Calculated properties

- ZrSnO4 in I-4m2, (100) surface, 4.0 Å film: DFT (PBEsol) surface formation energy 0.89 J m⁻²
- Cu2NiSi (100) surface in I-4m2, film 5.4 angstroms in thickness: DFT (r2SCAN) surface formation energy 1.81 J m⁻²
- ZnMg2Te3 (010) surface in Cc, film 13.4 angstroms in thickness: DFT (r2SCAN) surface formation energy 0.34 J m⁻²
- Ag3BrI2 (010) surface in Imm2, film 13.5 angstroms in thickness: r2SCAN+D4 surface formation energy 0.17 J m⁻²